Computed values

Formula & System & Theory & Remark & Result \\
\hline
amorphous Ga-Zn-O with Ga:Zn = 1:1 & Zn atom (bonded to 3 O and 1 H; to 3 O without the defect; 1.70 Å from the defect) at an O vacancy holding one H (charge -1; as H on metal; the missing O was bonded to 1 Ga and 3 Zn; nearest metals Zn at 1.7 Å, Zn at 1.9 Å, Ga at 2.2 Å, Zn at 2.6 Å and Ga at 3.2 Å) & DFT-r2SCAN & such values missed their lab check; a learned potential made the glass; metals trap two of the electrons & C_Q (e²qQ/h) of ⁶⁷Zn 24.9 MHz; EFG tensor asymmetry 0.42 \\
amorphous In-Zn oxide (In:Zn = 1:2) & Zn atom (bonded to 4 O; 2.53 Å from the defect) at an O vacancy (charge +2; the missing O was bonded to 5 Zn; nearest metals Zn at 2.0 Å, Zn at 2.1 Å, Zn at 2.1 Å, Zn at 2.5 Å and Zn at 2.5 Å) & LAK on r2SCAN geometries & such values missed their lab check; a learned potential made the glass; includes a lasting rearrangement of the glass; the sign means little, as η is near 1 & C_Q (e²qQ/h) of ⁶⁷Zn 30.6 MHz \\
amorphous Ga-Zn oxide (Ga:Zn = 1:5) & Zn atom (bonded to 4 O at 1.92 to 1.98 Å), defect-free, quenched sample 4 & DFT-r2SCAN & such values missed their lab check; a learned potential made the glass & C_Q (e²qQ/h) of ⁶⁷Zn -8.5 MHz; EFG tensor asymmetry 0.71 \\
amorphous In-Zn oxide (In:Zn = 1:3) & Zn atom (bonded to 5 O at 1.93 to 2.45 Å), defect-free, quenched sample 7 & HSE06 on r2SCAN geometries & such values missed their lab check; a learned potential made the glass & C_Q (e²qQ/h) of ⁶⁷Zn 29.6 MHz \\
amorphous InGaZnO_x (In/Ga/Zn molar ratio 5/1/6) & Zn atom (bonded to 4 O at 1.91 to 2.04 Å), undefected host, quenched structure no. 5 & HSE06 on r2SCAN geometries & such values missed their lab check; a learned potential made the glass & C_Q (e²qQ/h) of ⁶⁷Zn 17.1 MHz \\
amorphous InGaZnO_x (In/Ga/Zn molar ratio 1/3/6) & Zn atom (bonded to 4 O; 3.33 Å from the defect) at an O vacancy with one H 3.6 Å away (charge -1; as H on metal; the missing O was bonded to 4 Zn; the metals nearest to the vacant site are Zn at 1.6 Å, In at 1.6 Å, Zn at 1.9 Å, Zn at 3.3 Å and Zn at 3.5 Å) & LAK on r2SCAN geometries & such values missed their lab check; a learned potential made the glass; metals trap two of the electrons, and in HSE06 such forms are almost never as stable as charge +1; the sign means little, as η is near 1 & C_Q (e²qQ/h) of ⁶⁷Zn 28.4 MHz \\
amorphous In-Zn-O with In:Zn = 5:1 & Zn atom (bonded to 4 O at 1.91 to 2.04 Å), undefected host, quenched structure no. 4 & HSE06 on r2SCAN geometries & such values missed their lab check; a learned potential made the glass & C_Q (e²qQ/h) of ⁶⁷Zn 29.4 MHz \\
amorphous In-Zn-O with In:Zn = 1:5 & Zn atom (bonded to 4 O; 3.51 Å from the defect) at an O vacancy (charge 0; the missing O was bonded to 1 In and 3 Zn; nearest metals Zn at 1.5 Å, Zn at 2.0 Å, Zn at 2.4 Å, In at 2.5 Å and Zn at 3.1 Å) & LAK on r2SCAN geometries & such values missed their lab check; a learned potential made the glass & C_Q (e²qQ/h) of ⁶⁷Zn -9.3 MHz \\
amorphous InGaZnO_x (In/Ga/Zn molar ratio 2/1/2) & Zn atom (bonded to 5 O at 1.95 to 2.09 Å), undefected host, quenched structure no. 5 & DFT-r2SCAN & such values missed their lab check; a learned potential made the glass & C_Q (e²qQ/h) of ⁶⁷Zn -6.1 MHz; EFG tensor asymmetry 0.43 \\
amorphous Ga-Zn-O with Ga:Zn = 2:1 & Zn atom (bonded to 4 O; 3.73 Å from the defect) at an O vacancy with one H 2.3 Å away (charge -1; as H on metal; the missing O was bonded to 2 Ga and 1 Zn; the metals nearest to the vacant site are Zn at 1.2 Å, Ga at 1.7 Å, Ga at 2.5 Å, Ga at 3.0 Å and Ga at 3.1 Å) & DFT-r2SCAN & such values missed their lab check; a learned potential made the glass; metals trap two of the electrons & C_Q (e²qQ/h) of ⁶⁷Zn 24.3 MHz; EFG tensor asymmetry 0.82 \\
amorphous Ga-Zn-O with Ga:Zn = 1:2 & Zn atom (bonded to 5 O; to 4 O without the defect; 2.38 Å from the defect) at interstitial H (charge -1; as a hydroxyl; nearest metals Zn at 2.2 Å, Zn at 2.4 Å, Zn at 2.4 Å, Zn at 2.4 Å and Zn at 2.7 Å) & HSE06 on r2SCAN geometries & such values missed their lab check; a learned potential made the glass; metals trap two of the electrons, and in HSE06 such forms are almost never as stable as charge +1; includes a lasting rearrangement of the glass & C_Q (e²qQ/h) of ⁶⁷Zn 15.3 MHz \\
amorphous InGaZnO_x (In/Ga/Zn molar ratio 1/1/2) & Zn atom (bonded to 4 O; 2.40 Å from the defect) at interstitial H (charge +1; as a hydroxyl; nearest metals Zn at 2.3 Å, Zn at 2.4 Å, Ga at 2.8 Å, Zn at 3.1 Å and Ga at 3.2 Å) & HSE06 on r2SCAN geometries & such values missed their lab check; a learned potential made the glass & C_Q (e²qQ/h) of ⁶⁷Zn 27.5 MHz \\
amorphous InGaZnO4 (cooled at 3 K/ps) & Zn atom (bonded to 4 O; 2.91 Å from the defect) (the lower in coupling of 2 such) at an O vacancy with one H 3.6 Å away (charge -1; as H on metal; the missing O was bonded to 2 In and 1 Zn; the metals nearest to the vacant site are Zn at 1.4 Å, Ga at 1.5 Å, In at 2.4 Å, Zn at 2.9 Å and Zn at 3.5 Å) & DFT-r2SCAN & such values missed their lab check; a learned potential made the glass; metals trap two of the electrons, and in HSE06 such forms are almost never as stable as charge +1 & C_Q (e²qQ/h) of ⁶⁷Zn 27.4 MHz; EFG tensor asymmetry 0.84 \\
amorphous In-Zn oxide (In:Zn = 2:1) & Zn atom (bonded to 4 O; 3.62 Å from the defect) at an O vacancy (charge +2; the missing O was bonded to 3 In; nearest metals In at 2.0 Å, In at 2.3 Å, Zn at 3.3 Å, In at 3.3 Å and In at 3.6 Å) & LAK on r2SCAN geometries & such values missed their lab check; a learned potential made the glass; the structure isn't a minimum in HSE06; includes a lasting rearrangement of the glass & C_Q (e²qQ/h) of ⁶⁷Zn -5.9 MHz \\
amorphous InGaZnO_x (In/Ga/Zn molar ratio 2/1/1) & Zn atom (bonded to 4 O at 1.89 to 2.01 Å), undefected host, quenched structure no. 8 & HSE06 on r2SCAN geometries & such values missed their lab check; a learned potential made the glass & C_Q (e²qQ/h) of ⁶⁷Zn -21.5 MHz \\
amorphous InGaZnO_x (In/Ga/Zn molar ratio 1/3/2) & Zn atom (bonded to 4 O; 2.32 Å from the defect) at interstitial H (charge -1; as H on metal; nearest metals Ga at 1.6 Å, Zn at 2.3 Å, Zn at 2.4 Å, Ga at 2.7 Å and Zn at 3.1 Å) & LAK on r2SCAN geometries & such values missed their lab check; a learned potential made the glass; usually not the lowest form at this charge & C_Q (e²qQ/h) of ⁶⁷Zn 32.7 MHz \\